First-principles data

Within r2SCAN+rVV10, an individual gold atom adsorbed on the (111) surface of aluminum under an equibiaxial compressive strain of 3% (remark: not checked against measurements) is found to have a hopping diffusion barrier in the easiest direction of 0.124 eV and a barrier for exchange with a surface atom of 0.574 eV.
Within RPBE//rev-vdW-DF2, the reaction Ti(N(CH3)2)4(g) + 2/3 Si3H8(g) → TiSi2(s) + 2 HN(CH3)2(g) + 2 CH3NCH2(g) + 8/3 H2(g) (remark: this method missed its lab check, putting depositions too far uphill) is found to have an electronic reaction energy of 1.59 eV, a reaction free energy with each gas at 1 bar (200 °C) of -1.64 eV, a reaction free energy with each gas at 1 bar (300 °C) of -2.26 eV and a reaction free energy with each gas at 1 bar (400 °C) of -2.88 eV.
Ni segregated to the coincidence interface between Ru(0001) and Si-terminated 3C-SiC(111) (interfacial solute density of one atom per 0.76 nm², 4:3 surface cells in coincidence at 30°, SiC side strained by 1.4% and 1.4%) was studied in DFT (PBEsol) (remark: the same calculation in r2SCAN missed its lab check; an idealized interface, with no sites tried inside the SiC; includes a transfer of charge that parted faces wouldn't have), where its Rice-Wang change in the work of separation per solute atom (negative if embrittling) (solute on the SiC fracture surface) equals 0.33 eV.
Within r2SCAN-D4//ωB97X-D3(BJ), the gas-phase dissociative ionization e⁻ + La(iPr-fmd)3 → La(iPr-fmd)2⁺ + iPr-fmd + 2 e⁻ (iPr-fmd: N,N'-diisopropylformamidinato) (remark: not checked against measurements) is found to have a thermochemical threshold energy at 0 K of 8.73 eV.
He migration by the interstitial mechanism in Ta in P42/mnm (in the fastest direction, nearly isotropic, under 1 bar of He, as if the solution stayed dilute and no compound formed) was studied in PBEsol + harmonic transition-state theory on rescaled r2SCAN geometries and vibrations (remark: not checked against measurements), where its log10 of the permeability in atoms/(m s) (100 °C) equals -31.8, its log10 of the permeability in atoms/(m s) (400 °C) equals -10.5 and its log10 of the permeability in atoms/(m s) (800 °C) equals -0.6.
Within PBEsol on rescaled r2SCAN geometries, a S interstitial defect in Al3Ti in I4/mmm, no. 139 (at 1 bar S2, assuming no compound formation) (remark: not checked against measurements) is found to have a log10 of the solubility in S atoms per host atom (100 °C) of -17.2, a log10 of the solubility in S atoms per host atom (400 °C) of -11.9 and a log10 of the solubility in S atoms per host atom (800 °C) of -9.4.
The ligand transfer F* + Zn(C2H5)2 → C2H5* + ZnF(C2H5), which hands C2H5 to a top Al atom (originally bonded to 5 F) on α-AlF3(01-12) at its fivefold site (1.92 nm² cell) was studied in r2SCAN+rVV10 (remark: the product has a lower form), where its zero-point correction to the reaction energy (from the separated reactants to the separated products) equals 0.01 eV.
single Hf atom on suspended single-layer 1T-TiS2 with one V_S in the top face was studied in rev-vdW-DF2 on r2SCAN+rVV10 geometries (remark: not checked against measurements; the atom pulls one of the sheet's from its place; a trap on the path costs more to leave; from below, a trap on the path costs more to leave), where its barrier to pass through the sheet from where it lands (from above) equals 0.75 eV and its barrier to pass through the sheet from where it lands (from below) equals 0.76 eV.